DFT results

formula	system	method	remark	average initial-state chemical shift in Ga 1s binding energy for the 22 sites that are 4-fold coordinated by oxygen, referenced to the mean over all gallium sites [eV]
amorphous InGaZnO4 of low density (5.53 g/cm³)	24 Ga atoms, defect-free, quenched sample 4	r²SCAN	not checked against measurements; a learned potential made the glass	0.02